Within PBEsol, ordered Ge₀.₂₅Si₀.₇₅O₂ (space group #12) ((001) in-plane biaxial strain of +0.5%) is found to have a maximum first-shell O–neighbour separation r_max of 1.901 Å and a perpendicular strain ε⊥ along the (001) normal of -0.478 %.

Ta3VO10 (space group Pm) (-3% biaxial strain in the (001) plane) was studied in r2SCAN, where its maximum first-shell O–neighbour separation r_max equals 2.220 Å and its perpendicular strain ε⊥ along the (001) normal equals 2.507 %.

Ba1 Cu1 O3 Sr1 (space group #44) was studied in PBE, where its maximum first-shell O–neighbour separation r_max equals 2.050 Å.

Ge1 O2 (space group #20) ((001) in-plane biaxial strain of +1%) was studied in PBEsol, where its maximum first-shell O–neighbour separation r_max equals 1.756 Å and its perpendicular strain ε⊥ along the (001) normal equals -0.249 %.